Computed values

Compound  Symmetry  System  Theory  Result  lab value
ordered ZnS<sub>0.5</sub>Se<sub>0.5</sub>  P3m1  -  HSE06@PBE  calculated widest band gap in the vicinity of the Fermi level 2.349 eV; calculated HOMO-LUMO energy gap ΔE<sub>HL</sub> 2.349 eV  -
FePS3  -  neutral P vacancy in a sheet, 30-atom cell  HSEsol  calculated widest band gap in the vicinity of the Fermi level 1.061 eV; calculated HOMO-LUMO energy gap ΔE<sub>HL</sub> 1.061 eV; total magnetic moment per cell 3 Bohr magnetons; maximum spin magnetic moment on a single atom 0.583 Bohr magnetons  -
ordered Ge<sub>0.375</sub>Si<sub>0.625</sub>  R3m  neutral Si<sub>Ge</sub> center (site 3 of 3), simulation box of 32 atoms  HSE06@PBE  calculated widest band gap in the vicinity of the Fermi level 1.123 eV; calculated HOMO-LUMO energy gap ΔE<sub>HL</sub> 1.123 eV  -
ordered Sn<sub>0.5</sub>Ge<sub>0.5</sub>O<sub>2</sub>  Cmmm  neutral V<sub>Ge</sub> center, simulation box of 24 atoms  optB86b-vdW  calculated widest band gap in the vicinity of the Fermi level 1.544 eV; calculated HOMO-LUMO energy gap ΔE<sub>HL</sub> 0.000 eV  -
InSb<sub>3</sub>Se<sub>3</sub>Te<sub>3</sub>  -  isolated sheet  HSE06@PBE  calculated widest band gap in the vicinity of the Fermi level 0.869 eV; calculated HOMO-LUMO energy gap ΔE<sub>HL</sub> 0.869 eV  -
Pb<sub>3</sub>CdS<sub>4</sub>  R-3m  -  LDA  calculated widest band gap in the vicinity of the Fermi level 0.531 eV; calculated HOMO-LUMO energy gap ΔE<sub>HL</sub> 0.531 eV  -
MgO  -  -  PBEsol0  calculated widest band gap in the vicinity of the Fermi level 7.201 eV; calculated HOMO-LUMO energy gap ΔE<sub>HL</sub> 7.201 eV  band gap = 8.0 eV (rock-salt, approximate value)
R-Nb2O5  C2/m  -  HSE06@PBE  calculated widest band gap in the vicinity of the Fermi level 4.057 eV; calculated HOMO-LUMO energy gap ΔE<sub>HL</sub> 4.057 eV  Nb2O5 (phase not stated): band gap = 3.4 eV (n-type)